Calculated properties

* LiScPdGe in P4/nmm: PBEsol+DMFT maximum dynamically screened moment of a d shell in the paramagnetic state 0.017 Bohr magnetons, maximum equal-time d-shell moment 0.768 Bohr magnetons, effective mass enhancement 1.004
* Sc2FeAl4Si2 in I4/mmm: PBEsol+DMFT maximum dynamically screened moment of a d shell in the paramagnetic state 0.237 Bohr magnetons, maximum equal-time d-shell moment 1.602 Bohr magnetons, effective mass enhancement 1.133
* Sr2ZrPdO6 in Fm-3m: PBEsol+DMFT maximum dynamically screened moment of a d shell in the paramagnetic state 0.000 Bohr magnetons, maximum equal-time d-shell moment 1.094 Bohr magnetons
* Mn2Fe5Zn in I4/mmm: PBEsol+DMFT maximum dynamically screened moment of a d shell in the paramagnetic state 1.743 Bohr magnetons, maximum equal-time d-shell moment 2.271 Bohr magnetons